Crystal; Symmetry; System; Theory; Result
FeY6O12; R-3, #148; -; r²SCAN; "mass density 5.213 g/cm3; mean NN distance 2.080 Å; lattice parameter a 9.647 Å; cell parameter along the c axis 9.264 Å; average distance from the Fe site to its 6 nearest neighbors 1.901 Å"
SnCo4U; F-43m, #216; -; PBEsol+SOC; density of states within about 0.2 eV of the Fermi energy 1.222 states/eV per atom
AlAsO4; C2221; on the lattice of GaAsO4; PBEsol; "G_H 22.35 GPa; Young's modulus (Voigt–Reuss–Hill average) 44.13 GPa; Poisson's ratio from the Hill-averaged bulk and shear moduli -0.013; longitudinal sound speed in the polycrystalline material 3.802 km/s; speed of sound (shear waves, polycrystal) 2.705 km/s"
Pt2Ni3Co5; Amm2, #38; -; PBEsol; magnetization M 1.15 μB/atom